Simulation summary

Formula; Space group; System; Theory; Remark; Result
monoclinic C7H9N; C2/c; -; HSE06+D3; doubtful: two programs disagree under rVV10; "unit cell dimension a 13.33 Å; c-axis lattice parameter 9.504 Å"
triclinic Zr10MoW; P-1; -; GGA-PBEsol; -; ΔHf 0.03 eV/atom
trigonal Pt2VMo2Se10; P-3m1; -; rVV10; -; "electronic DOS in a window of about ±0.4 eV centered on the Fermi energy 0.562 states/eV per atom; spin polarization near the Fermi level 23.81 %; largest atomic spin magnetic moment 1.306 Bohr magnetons"
monoclinic CrTi2HfC2N2; Cm; 42% unlike-species pairs, Cm ordering; MS1; -; "electronic DOS in a window of about ±0.4 eV centered on the Fermi energy 0.197 states/eV per atom; spin polarization near the Fermi level -36.83 %; largest atomic spin magnetic moment 2.545 Bohr magnetons"
monoclinic Li2ZnSiO4; C2/m; -; GAM; -; ΔHf -1.80 eV/atom
tetragonal Y2NbVO8; I-4m2; (110) plane strained biaxially by -0.5%; r2SCAN meta-GGA; -; volume 13.9 A^3/atom
monoclinic Bi3SbV4O16; P2; (100) plane strained biaxially by +0.8%; r2SCAN meta-GGA; -; volume 13.4 A^3/atom
monoclinic SrNiFeF7; C2; -; PBE+U; -; largest atomic spin magnetic moment 4.410 Bohr magnetons